Task: estimate the HSE result for the (001) face of CaPdAs2 (space group Cmcm, #63) (d_slab = 6.9 Å).
Answer: calculated energy gap 0.00 eV

Q: What does HSE give for a (110) film of Ir4Zn5 (about 11 Å thick ({100} on the underlying cubic axes), with Li for the outermost Zn)?
A: The calculated energy gap is 0.00 eV.

Task: estimate the HSE result for ordered Ba0.5Sr0.5Al2O4 (space group P1, #1).
Answer: calculated energy gap 5.86 eV

Task: estimate the HSE result for the (110) face of Au3Cu2 (space group I4/mmm, #139) (d_slab = 4.0 Å).
Answer: calculated energy gap 0.00 eV

Q: What does r²SCAN give for MoCo5 (space group P-62m, #189) (remark: doubtful)?
A: The calculated energy gap is 0.00 eV.

Task: estimate the HSE result for the (100) surface of Cs2PdS2 (space group Cmc21) (7.4 Å film).
Answer: calculated energy gap 1.63 eV

Task: estimate the r²SCAN+D3(BJ) result for NbTeSeI2 (space group C2/m, #12).
Answer: calculated energy gap 0.70 eV

Q: What does HSEsol give for MgYRh4Sb2 (space group R-3m)?
A: The calculated energy gap is 0.00 eV.

Task: estimate the HSE result for a (110) slab of TiV2 (roughly 9 Å in thickness, outermost Ti sites occupied by Hf).
Answer: calculated energy gap 0.00 eV

Task: estimate the r²SCAN+SOC result for the (11-20) face of Zr2TaC2N (space group P3m1, #156) (d_slab = 9.7 Å).
Answer: calculated energy gap 0.00 eV

Q: What does GGA-PBEsol give for a (110) film of Ta4WRu (about 9 Å thick)?
A: The calculated energy gap is 0.00 eV.

Q: What does HISS give for ordered PdTeSe0.5S0.5 (space group P3m1, #156)?
A: The calculated energy gap is 0.00 eV.

Task: estimate the HSE result for Zn4PS2Cl (space group I4/mmm, #139).
Answer: calculated energy gap 0.00 eV

Q: What does HSE give for Fr2ScAgCl6 (space group Fm-3m, #225)?
A: The calculated energy gap is 4.96 eV.

Q: What does HSE give for MgHg2Te3 (space group Imm2, #44) (remark: doubtful: two programs disagree under PBEsol)?
A: The calculated energy gap is 0.94 eV.

Q: What does HSE give for the (010) face of BaCuSbSe3 (space group P2_1/m, #11) (d_slab = 4.1 Å)?
A: The calculated energy gap is 2.31 eV.

Task: estimate the HSE result for the (001) surface of GdVO3 (space group Pnma) (10.5 Å film) (remark: not the ground state; doubtful).
Answer: calculated energy gap 2.06 eV

Task: estimate the HSE result for a (11-20) slab of diyttrium carbide (thickness ≈ 7 Å).
Answer: calculated energy gap 0.00 eV

Task: estimate the HSE12s result for TaO2I (space group Cmcm, #63).
Answer: calculated energy gap 1.53 eV

Task: estimate the HSE result for Ca3CrN3 (space group Cmcm, #63) (remark: doubtful).
Answer: calculated energy gap 1.24 eV

Task: estimate the DFT-LDA result for the (0001) face of manganese (space group P6_3/mmc, #194) (d_slab = 4.0 Å).
Answer: calculated energy gap 0.00 eV
In experiments on bulk Mn (β, P4132), the band gap is 0 eV (metallic, no gap).

Task: estimate the HSE result for the (11-20) face of K2Na2HgAs2 (space group R-3m, #166) (d_slab = 8.0 Å).
Answer: calculated energy gap 0.92 eV

Task: estimate the DFT-LDA result for Ru6Al4SiGe (space group C2/m).
Answer: calculated energy gap 0.00 eV

Task: estimate the r²SCAN+rVV10 result for the (110) face of Sc5Co4Cu (space group P4/mmm, #123) (d_slab = 6.5 Å).
Answer: calculated energy gap 0.00 eV

Task: estimate the HSE result for the (110) surface of Y2FeIrGa4 (space group Amm2) (8.9 Å film) (remark: not the ground state).
Answer: calculated energy gap 0.00 eV

Q: What does r²SCAN give for the (11-20) face of BaAuZnIn (space group R3m, #160) (d_slab = 4.5 Å) (remark: doubtful: the gap is so narrow that the bands may be crossed or inverted)?
A: The calculated energy gap is 0.06 eV.

Q: What does HSE give for the (110) face of HfPd2Au (space group P4/mmm, #123) (d_slab = 7.3 Å)?
A: The calculated energy gap is 0.00 eV.

Q: What does optB88-vdW give for the (110) face of MgCuP (space group F-43m, #216) (d_slab = 4.1 Å)?
A: The calculated energy gap is 0.61 eV.

Q: What does HSE give for the (100) face of CaRh2Al2 (space group P4/mbm, #127) (d_slab = 7.4 Å)?
A: The calculated energy gap is 0.00 eV.

Q: What does HSE give for Cu2CdGeSeTe3 (space group Cm, #8)?
A: The calculated energy gap is 0.74 eV.

Q: What does HSE give for Y4Au3Zn (space group P4/mmm)?
A: The calculated energy gap is 0.00 eV.

Task: estimate the HSE result for the (11-20) face of Ag2GaAl4 (space group R-3m, #166) (d_slab = 7.5 Å).
Answer: calculated energy gap 0.00 eV